Calculated properties

According to r2SCAN, La2Ni2Au [Cmmm] has a mean atomic volume of 21 A^3/atom. According to HSE06, ordered Ba₀.₅Sr₀.₅Se₀.₂₅S₀.₂₅Te₀.₅ [Pm] (2/2 superlattice) has a mass per unit volume of 4.663 g/cm^3, a ⟨d$_{NN}$⟩ of 3.198 Å, a lattice parameter along the a axis of 9.406 Å, a b-axis lattice constant of 4.648 Å, a c of 13.29 Å and a cell angle beta (conventional cell) of 90.01 degrees. According to RPA@r2SCAN, trigonal Rh$_{2}$Ag [P$\bar{3}$m1, No. 164] has an E$_{form}$ of 0.2 eV/atom. At the PET-OMAD-S (machine-learned potential) level, cubic Zr$_{6}$CdIn [F4$_{1}$32, No. 210] (2/2 superlattice) shows a Hill-averaged shear modulus G$_{H}$ of 37.83 GPa, a Hill-averaged Young's modulus of 100.4 GPa, a Poisson's ratio (Hill) of 0.327, a polycrystalline longitudinal sound velocity of 4.431 km/s, a transverse elastic wave velocity in the polycrystal of 2.247 km/s and an elastic Debye temperature θ$_{D}$ of 269.8 K. At the LDA level, orthorhombic Ti$_{6}$WIr$_{5}$ [Cmmm, No. 65] (remark: doubtful: it includes the strain energy of another functional's geometry) shows an E$_{form}$ of -0.8 eV/atom. According to r2SCAN, tetragonal CoNiAu$_{2}$Cu$_{2}$In$_{2}$ [P$\bar{4}$m2, No. 115] (1/1 superlattice) (remark: not the ground state) has a mass per unit volume of 11.97 g/cm^3. At the HSEsol level, 1T-manganese diselenide [P$\bar{3}$m1, No. 164] shows a theoretical energy band gap of 0.0 eV. According to r2SCAN, Ta2Al3 [C2/m] has a mean atomic volume of 16 A^3/atom. According to LDA, tetragonal Pd$_{2}$Pt$_{2}$NiCu$_{3}$ [P4mm, No. 99] (1/1 superlattice) has a total magnetic moment per atom of 0.2 Bohr magnetons per atom. According to PBEsol, rhombohedral CoPdMnNi [R3m, No. 160] (1/1 superlattice) (remark: doubtful) has an E$_{form}$ of 0.1 eV/atom. According to r2SCAN, rhombohedral Ca$_{4}$Zn$_{2}$Al [R$\bar{3}$m, No. 166] has a lattice parameter along the a axis of 5.164 Å, a c of 25.36 Å, a mass per unit volume of 2.705 g/cm^3, a ⟨d$_{NN}$⟩ of 3.143 Å and an average distance between Ca and its 7 nearest neighbours of 3.240 Å. At the r2SCAN level, monoclinic AgAlGaS$_{3}$Br [Pm, No. 6] (2/2 superlattice) shows a hole effective mass (harmonic mean over directions) of 0.937 mₑ. According to optB88-vdW, rhombohedral Sc$_{2}$Ru$_{3}$Co [R$\bar{3}$m, No. 166] (remark: doubtful: it includes the strain energy of another functional's geometry) has an E$_{form}$ of -0.4 eV/atom. According to PBEsol, cubic indium(I) bromide [Fm$\bar{3}$m, No. 225] has an E$_{form}$ of -0.7 eV/atom. As measured, InBr (Cmcm) has a formation enthalpy of -175.3 kJ/mol (298 K). At the WC level, rhombohedral sodium tantalate [R3c, No. 161] (remark: doubtful) shows a hole effective mass (harmonic mean over directions) of 4.619 mₑ. At the vdW-DF-cx level, trigonal CsRbAgCuTe$_{2}$ [P3m1, No. 156] (1/1 superlattice) shows a mean atomic volume of 33 A^3/atom. At the rVV10 level, a two-dimensional (2D) nanosheet of GaAlSeS (bilayer, parallel stacking, Se over S) (remark: doubtful) shows an ionization potential of 5.2 eV. According to HSE06, orthorhombic Zr$_{2}$Ti$_{2}$IrCu [Pmm2, No. 25] (2/2 superlattice) has a mean density of states in a window of roughly ±0.4 eV centred on E$_{F}$ of 0.525 states/eV per atom. According to AM05, tetragonal ordered Cr$_{2}$Al$_{0.5}$Ga$_{0.5}$ [P4/mmm, No. 123] (1/1 superlattice) has a mean atomic volume of 12 A^3/atom. According to r2SCAN+D3(BJ), AgC2N3 [Cmcm] has an electron band mass of 0.41 mₑ. According to r2SCAN, orthorhombic TiCu$_{5}$ [Cmmm, No. 65] has a mean atomic volume of 12 A^3/atom. At the WC level, MoPtSi [Pnma] (remark: doubtful: it includes the strain energy of another functional's geometry) shows an E$_{form}$ of -0.5 eV/atom. At the PBEsol+DMFT level, AgNiIn2 [P-6m2] shows a maximum dynamically screened moment of a d shell in the paramagnetic state of 0.089 μB, a largest instantaneous d-shell magnetic moment of 0.947 μB and a QP mass enhancement of 1.240. According to PBEsol, monoclinic ordered NbMo$_{2.5}$W$_{2.5}$ [P2/m, No. 10] (1/1 superlattice) has an elastic Debye temperature θ$_{D}$ of 407.4 K. According to PET-OMat-S (machine-learned potential), orthorhombic Ni$_{2}$Pd$_{2}$Si [Cmmm, No. 65] (3/3 superlattice) has a mean atomic volume of 14 A^3/atom. According to PBEsol, rhombohedral NbWB$_{4}$ [R$\bar{3}$m, No. 166] (2/2 superlattice) has a mean density of states in a window of roughly ±0.4 eV centred on E$_{F}$ of 0.255 states/eV per atom. At the HSE06 level, orthorhombic Pd$_{3}$Se [Cmcm, No. 63] shows a theoretical energy band gap of 0.0 eV. At the r2SCAN level, triclinic YLuBi$_{2}$O$_{8}$ [P$\bar{1}$, No. 2] (2/2 superlattice) shows a hole effective mass (harmonic mean over directions) of 3.227 mₑ. According to rev-vdW-DF2, monoclinic HfZrI$_{4}$Cl$_{2}$ [Pm, No. 6] (2/2 superlattice) has a mean atomic volume of 34 A^3/atom. According to HSE06, tetragonal In$_{2}$Ga$_{2}$P$_{2}$AsSb [P$\bar{4}$, No. 81] (2/2 superlattice) has a mass per unit volume of 5.113 g/cm^3, a ⟨d$_{NN}$⟩ of 2.492 Å, a lattice parameter along the a axis of 5.879 Å, a c of 11.79 Å, an average distance between In and its 4 nearest neighbours of 2.615 Å and an average distance between Ga and its 4 nearest neighbours of 2.491 Å. At the MS-B86bl level, monoclinic Ni$_{2}$BC [C2/m, No. 12] (2/2 superlattice) shows a mean density of states in a window of roughly ±0.4 eV centred on E$_{F}$ of 0.461 states/eV per atom. According to HSE06, trigonal AgInSeS [P3m1, No. 156] (3/3 superlattice) has an E$_{form}$ of -0.4 eV/atom.